Calculated properties

the aqueous cleavage of the Zr-O bond of ZrF3-OZr(OH)3 (a cluster model of ZrO2) by water (3 further explicit waters, in pure water, hydrolysis) was studied in PBE0-D3(BJ)/SMD//B3LYP-D4 (remark: this method missed its lab check; the change with temperature is unreliable; the metal has fewer neighbors than in many solids, so may react far more easily than its film; the metal may hold too few waters; ωB97M-V's barriers on metals are below measured ones; forms with a further bridge, which can be much lower, were left out), where its common logarithm of the transition-state theory (TST) rate per bond per second in pure water at 80 °C equals 5.6 and its common logarithm of the transition-state theory (TST) rate per bond per second in pure water at 160 °C equals 6.9.
an adatom of Cl on free-standing monolayer 1T-PtSe2 was studied in HSE06 (remark: a hybrid suits the metal reservoir poorly; not checked against measurements), where its E$_{form}$ (neutral, from Cl$_2$ gas) equals 0.30 eV.
Within HSE06-D3(BJ)//r2SCAN+rVV10, the reaction PH3 → PH2* + H* (with the H going to the surface's O) on amorphous Al2O3 with 7.2 OH per nm² (1.11 nm² cell) (remark: r2SCAN+rVV10 missed its lab check on barriers; one patch of a glass that a learned potential made; other bonds change too; the slab has a lower form) is found to have an apparent activation energy relative to the separated reactants of 0.76 eV.
Within RPBE, cobalt disilicide [Fm$\bar{3}$m] (fluorite-type structure, in uniaxial strain normal to (100), lateral lattice held) (remark: past the first instability in r2SCAN) is found to have a true stress at 45% elongation of 31.5 GPa, a true stress at 48% elongation of 31.6 GPa, a true stress at 51% elongation of 31.6 GPa, a true stress at 54% elongation of 31.4 GPa, a true stress at 57% elongation of 31.1 GPa and a true stress at 60% elongation of 30.7 GPa.
A Zn atom (neighbours O at 1.91, 1.97, 1.99 and 2.04 Å; nearest metal Zn at 3.06 Å; 2.42 Å from the defect) at interstitial H (charge +1; as a hydroxyl; nearest metals Ga at 2.3 Å, Zn at 2.4 Å, Ga at 2.7 Å, Zn at 2.9 Å and Ga at 3.6 Å) in amorphous In-Ga-Zn oxide (In:Ga:Zn = 1:1:2) was studied in LAK on r2SCAN geometries (remark: such values missed their lab check; a learned potential made the glass), where its ⁶⁷Zn quadrupolar coupling constant C_Q equals -14.9 MHz and its quadrupole asymmetry parameter η equals 0.75.
A vacancy of O next to a vacancy of Zn in InGaZnO4 [P2/m] (with its cations ordered, on the O site with 2 Ga + 2 Zn neighbours at a mean 1.99 Å, net spin 1 μB at charge +1 and 0 μB at charge 0) was studied in DD-r2SCAN (remark: one charge is never the lowest (negative U); such values missed their lab check), where its Franck–Condon energy E$_{FC}$ in final charge state +1, from the ground-state geometry of initial charge state 0 equals 1.00 eV, its Huang–Rhys factor for lattice relaxation after the charge-state change 0 → +1, evaluated in charge state +1 equals 29, its accepting-mode phonon energy ħΩ for charge state +1, along the +1/0 configuration coordinate equals 30 meV, its Franck–Condon energy E$_{FC}$ in final charge state 0, from the ground-state geometry of initial charge state +1 equals 1.22 eV, its Huang–Rhys factor for lattice relaxation after the charge-state change +1 → 0, evaluated in charge state 0 equals 32 and its accepting-mode phonon energy ħΩ for charge state 0, along the +1/0 configuration coordinate equals 34 meV.
Within scalar-relativistic r2SCAN, an isolated pair of neutral O and La atoms (lowest electronic state found) is found to have an energy gap between the two lowest electronic configurations found at 0.25 Å of 0.87 eV, an energy gap between the two lowest electronic configurations found at 0.4 Å of 0.08 eV, an energy gap between the two lowest electronic configurations found at 0.45 Å of 0.91 eV, an energy gap between the two lowest electronic configurations found at 0.5 Å of 0.04 eV, an energy gap between the two lowest electronic configurations found at 0.6 Å of 0.17 eV and an energy gap between the two lowest electronic configurations found at 0.8 Å of 0.24 eV.
Within RPBE + dilute-defect thermodynamics with r2SCAN vibrations, Va$_{Al}$ in nickel monoaluminide [Pm$\bar{3}$m] (remark: the same calculation in r2SCAN missed its lab check on diffusion in compounds) is found to have a lg c$_d$ at thermal equilibrium, 400 °C, stoichiometric material, c$_d$ per lattice site of -12.0, a base-10 logarithm of the equilibrium number of defects per lattice site at 400 °C in off-stoichiometric material with 0.2 at.% excess aluminum of -14.5 and a base-10 logarithm of the equilibrium number of defects per lattice site at 400 °C in off-stoichiometric material with 0.2 at.% excess nickel of -10.7.
Within LAK, Ga8 Ir3 Lu3 [Immm] (r2SCAN-optimized geometry with lattice parameters a < b < c) is found to have an average Fermi velocity of 4.45 ×10⁵ m/s.
Within ωB97M-V/C-PCM//B3LYP-D4, the aqueous oxidation of the Ge-Si bond of GeF3-SiH3 (a cluster model of SiGe) by peracetic acid (3 further explicit waters, etchant at 1 mol/L, multistep oxidation) (remark: this method missed its lab check) is found to have a G$_{rel}$ of the reactant complex (RC) at 25 °C, with the infinitely separated reactants set to zero of 18.7 kJ/mol, a Gibbs energy of the first transition state relative to the separated reactants (Si-O forms, Ge-Si breaks and H transfer, 25 °C) of 32.3 kJ/mol, a G(intermediate) − G(separated reactants) at 25 °C (bond cleaved, no new bond in its place) of -49.2 kJ/mol, a Gibbs energy of the second transition state relative to the separated reactants (2 Ge-O bonds form, O-O breaks and 2 H transfers, 25 °C) of 31.0 kJ/mol and a Gibbs free energy of the product complex relative to the separated reactants at 25 °C of -452.9 kJ/mol.
HNO3 adsorbed on bare Cu(111) (coverage 1.14 per nm², intact) was studied in r2SCAN+rVV10 (remark: this method missed its lab check; at best metastable, as a reacted form is lower in r2SCAN+rVV10), where its adsorption energy (negative if bound) equals -0.70 eV.
Within B2GP-PLYP-D3(BJ)//ωB97X-D3(BJ), the electron-induced loss of a singly charged fluorine cation from gas-phase CF$_3$CH$_2$OH leaving neutral CF$_2$CH$_2$OH and 2 free electrons (parent molecule: 2,2,2-trifluoroethanol) (remark: this method's mean absolute error is over its lab check's limit) is found to have a 0 K thermochemical threshold energy of 22.68 eV.
Within ωB97M-V//ωB97X-D3(BJ), the gas-phase dissociative ionization e⁻ + TiF4(NHMe2) → TiF4 + HNMe2⁺ + 2 e⁻ (remark: not checked against measurements) is found to have a 0 K thermochemical threshold energy of 9.14 eV.
Within optB88-vdW//rev-vdW-DF2, the elementary step Sc(C$_2$H$_5$)I$_2$* + H* → ScI$_2$* + C$_2$H$_6$* on Al/Sc-terminated Al$_3$Sc(111) (remark: this method puts whole depositions too far uphill) is found to have a ΔE$_{rxn}$ (species adsorbed separately) of 0.12 eV.
A Ga atom (bonded to 4 O; 3.57 Å from the defect) at an O vacancy holding one H (charge -1; as H on metal; the missing O was bonded to 2 In and 2 Zn; nearest metals Zn at 2.0 Å, Zn at 2.1 Å, In at 2.1 Å, In at 2.3 Å and In at 3.7 Å) in amorphous mixed oxide of indium, gallium and zinc in the atomic proportions 5:1:6 was studied in r²SCAN (remark: such values missed their lab check; a learned potential made the glass; metals trap two of the electrons, and in HSE06 such forms are almost never as stable as charge +1; includes a lasting rearrangement of the glass), where its quadrupole interaction constant C_Q of the ⁷¹Ga nucleus equals 28.5 MHz and its quadrupole asymmetry parameter η equals 0.30.
the gas-phase dissociation SiCl3(OSiMe3) → SiCl3 + OSiMe3 was studied in PBE0-D3(BJ)//ωB97X-D3(BJ) (remark: not checked against measurements), where its bond dissociation energy D_0 equals 5.62 eV.
Within harmonic transition-state theory on r2SCAN+rVV10//rev-vdW-DF2, loss of a C atom from CCN* to the Ru(0001) surface, leaving CN* + C* (remark: the same calculation in rev-vdW-DF2 missed its lab check on barriers) is found to have a log₁₀ of the forward rate constant k$_f$ (s⁻¹) at 200 °C of 5.2, a log₁₀ of the forward rate constant k$_f$ (s⁻¹) at 300 °C of 6.5, a log₁₀ of the forward rate constant k$_f$ (s⁻¹) at 400 °C of 7.4 and a 300 °C reverse rate constant per site at unit coverages, log10(k/s⁻¹) of -1.7.
An O atom (bonded to 2 In and 1 Ga; 2.54 Å from the defect) at interstitial H (charge +1; as a hydroxyl; nearest metals In at 2.6 Å, In at 2.7 Å, Ga at 2.8 Å, In at 2.8 Å and Ga at 2.9 Å) in amorphous In-Ga oxide (In:Ga = 1:1) was studied in r²SCAN (remark: such values missed their lab check; a learned potential made the glass), where its electric quadrupole coupling constant C_Q of the O-17 nucleus equals 3.87 MHz and its quadrupole asymmetry parameter η equals 0.10.
One impact of a neutral 25 eV Ar atom on Cl/Si(100)-(2×1) (two Cl per dimer, one on each atom) (incident along the normal, on a line that passes 1.91 Å from Si 1.2 Å below the top and 0.14 Å from Si 2.5 Å below the top, slab at 0 K, depths below the host's highest atom, negative above it) was studied in r2SCAN molecular dynamics (remark: one trajectory, not a mean), where its kinetic energy of the projectile at t = 1.2 fs equals 25.04 eV, its kinetic energy of the projectile at t = 7.1 fs equals 24.97 eV, its kinetic energy of the projectile at t = 13 fs equals 24.62 eV, its kinetic energy of the projectile at t = 19 fs equals 23.91 eV, its kinetic energy of the projectile at t = 25.1 fs equals 23.44 eV and its kinetic energy of the projectile at t = 31.2 fs equals 23.70 eV.
Nb on C's site in 4H-SiC [P63mc] (4H polytype, quasi-cubic (k) C site, charge +2, 1 unpaired electron, Nb relaxed off the site) was studied in HSE06 (remark: from a small supercell, whose images affect the defect strongly), where its niobium–silicon separation for the 4th closest Si in the combined coordination environment of Nb and its unrelaxed site equals 2.66 Å and its Nb–Si stretching force constant for the 4th nearest Si among the neighbors of Nb and of its initial site equals 5.2 eV/Å².
Within RPBE on rescaled r2SCAN geometries, Cl trapped at a vacancy of Ru in RuAl [Pm-3m] (Cl next to 8 Al and 3 Ru, including the vacancy's formation, Cl taken from Cl2 gas, removed Ru referred to the pure element) (remark: not checked against measurements) is found to have a solution energy E$_{sol}$ excluding zero-point energy of 3.11 eV and a dissolution energy with r2SCAN zero-point correction of 3.12 eV.
the Cl_O defect in a-Ga-Zn-O (Ga/Zn = 1/2) (fourfold O site in the pristine host, with Ga at 1.89 Å and Zn at 1.96, 2.01 and 2.02 Å) was studied in HSE06 (relaxed in HSE06) (remark: a learned potential made the glass; not checked against measurements; one site in one model), where its reaction energy for filling the oxygen vacancy with ½Cl$_2$ (charge state 0 → +1, Fermi level at the CBM, negative if favorable) equals -1.82 eV and its reaction energy for filling the oxygen vacancy with ½Cl$_2$ (charge state +2 → +1, Fermi level at the CBM, negative if favorable) equals -2.38 eV.
gaseous RhH(chd) (name: (1,3-cyclohexadiene)hydridorhodium) was studied in binary-encounter-Bethe (BEB) theory on Hartree-Fock orbitals with an ωB97M-V threshold (remark: not checked against measurements; Hartree-Fock's electronic state may differ from DFT's), where its Maxwellian electron-impact ionization rate coefficient at T$_e$ = 2 eV equals 1.1e-15 m³/s, its Maxwellian electron-impact ionization rate coefficient at T$_e$ = 3 eV equals 6.3e-15 m³/s, its Maxwellian electron-impact ionization rate coefficient at T$_e$ = 5 eV equals 3.3e-14 m³/s and its Maxwellian electron-impact ionization rate coefficient at T$_e$ = 10 eV equals 1.5e-13 m³/s.
Fe$_{Si}$ in alpha-quartz silica (charge 0, spin 2, about C2 symmetry, nucleus: Si with 4 O at 1.61 to 1.62 Å, 3.13 Å from the atom with the most spin, mean of 2 alike) was studied in PBEsol on HSE06 geometries (remark: the isotropic part lacks core polarization), where its A$_{iso}$(²⁹Si) equals -8.15 MHz and its b(²⁹Si) (A∥ = a + 2b) equals -0.95 MHz.